First-principles data

r2SCAN+rVV10 gives a substrate-free HfO2 film with a thickness of 5 cation layers, cut parallel to the (010) plane of the polar Pca21 crystal (c as the polar axis, unpassivated) (remark: not checked against measurements; it may have no barrier to the lower form; only metastable) a mean nearest-neighbor cation–anion distance in cation layer 1 from the face with higher E_vac of 2.075 angstrom, a mean nearest-neighbor cation–anion distance in cation layer 2 from the face with higher E_vac of 2.128 angstrom, a mean nearest-neighbor cation–anion distance in cation layer 3 from the face with higher E_vac of 2.116 angstrom, a mean nearest-neighbor cation–anion distance in cation layer 4 from the face with higher E_vac of 2.125 angstrom and a mean nearest-neighbor cation–anion distance in cation layer 5 from the face with higher E_vac of 2.063 angstrom.
r2SCAN+rVV10 gives an m-ZrO2 (011) slab in vacuum (P21/c, 8 cation layers) (uncovered surfaces, 2×1 periodic cell) (remark: not checked against measurements) an avg. bond length (cation layer no. 1 from the surface, top/bottom avg.) of 2.078 angstrom, an avg. bond length (cation layer no. 2 from the surface, top/bottom avg.) of 2.138 angstrom, an avg. bond length (cation layer no. 3 from the surface, top/bottom avg.) of 2.141 angstrom and an avg. bond length (cation layer no. 4 from the surface, top/bottom avg.) of 2.145 angstrom.
r2SCAN+rVV10 gives free-standing TiO2 in the rutile structure (P42/mnm, (110) slab, thickness = 4 cation layers) (cell: 2×1, cell area: 38 Å², H2O uptake: 2 per face per cell) (remark: not checked against measurements) an avg. bond length (cation layer no. 1 from the surface, top/bottom avg.) of 1.939 angstrom and an avg. bond length (cation layer no. 2 from the surface, top/bottom avg.) of 1.946 angstrom.
r2SCAN+rVV10 gives an m-Hf0.5Zr0.5O2 (100) slab in vacuum (P21/c, 8 cation layers) (plane-by-plane Hf/Zr ordering, uncovered surfaces) (remark: not checked against measurements) an avg. bond length (cation layer no. 1 from the surface, top/bottom avg.) of 2.078 angstrom, an avg. bond length (cation layer no. 2 from the surface, top/bottom avg.) of 2.130 angstrom, an avg. bond length (cation layer no. 3 from the surface, top/bottom avg.) of 2.135 angstrom and an avg. bond length (cation layer no. 4 from the surface, top/bottom avg.) of 2.134 angstrom.
r2SCAN+rVV10 gives a free-standing (01-12) film of 8 cation layers cut from α (corundum, R-3c) Al2O3 (indexed on a 4.8 × 4.8 × 13.0 Å cell, with 1 × (O replaced by NH) on each face per 24 Å² cell) (remark: not checked against measurements) an avg. bond length (cation layer no. 1 from the surface, top/bottom avg.) of 1.867 angstrom, an avg. bond length (cation layer no. 2 from the surface, top/bottom avg.) of 1.914 angstrom, an avg. bond length (cation layer no. 3 from the surface, top/bottom avg.) of 1.892 angstrom and an avg. bond length (cation layer no. 4 from the surface, top/bottom avg.) of 1.899 angstrom.
r2SCAN+rVV10 gives an unsupported AlN(100) film (NaCl structure, Fm-3m, 4 cation layers) (pristine surface) (remark: not checked against measurements) an avg. bond length (cation layer no. 1 from the surface, top/bottom avg.) of 2.011 angstrom and an avg. bond length (cation layer no. 2 from the surface, top/bottom avg.) of 2.021 angstrom.
r2SCAN+rVV10 gives a (010)-oriented freestanding β-Ga2O3 (C2/m) film 10 cation layers thick (orientation given for a 12.2 × 3.0 × 5.8 Å bulk cell, each surface carrying 7 adsorbed H2O per 69 Å²) (remark: not checked against measurements) an avg. bond length (cation layer no. 1 from the surface, top/bottom avg.) of 1.923 angstrom, an avg. bond length (cation layer no. 2 from the surface, top/bottom avg.) of 1.927 angstrom, an avg. bond length (cation layer no. 3 from the surface, top/bottom avg.) of 1.929 angstrom, an avg. bond length (cation layer no. 4 from the surface, top/bottom avg.) of 1.930 angstrom and an avg. bond length (cation layer no. 5 from the surface, top/bottom avg.) of 1.930 angstrom.